Computed values

1. bare Ru(0001), surface Ru atom (bonded to 9 Ru, and to F of the adsorbate; level with the adsorbate-free surface's top heavy atom; one of 3 alike) beside intact adsorbed HfF4, coverage 0.99 per nm²: r2SCAN on r2SCAN+rVV10 geometries initial-state Bader charge of Ru (no core hole) 0.14 e, final-state partial charge on Ru from Bader analysis, including the charge of the core hole -0.14 e, range (max − min) of Ru 3d5/2 shifts over like atoms in the initial-state approximation 0.06 eV
2. bare RuAl(110), surface Ru atom (bonded to 6 Al and 4 Ru, and to C of the adsorbate; level with the adsorbate-free surface's top heavy atom) beside reacted hexafluorobutadiene (split into 3 × F (on Al and Ru) and C4F3 (on Al and Ru)), coverage 1.00 per nm²: r2SCAN on r2SCAN+rVV10 geometries (remark: other products may be lower) initial-state Bader charge of Ru (no core hole) -1.28 e, final-state partial charge on Ru from Bader analysis, including the charge of the core hole -1.28 e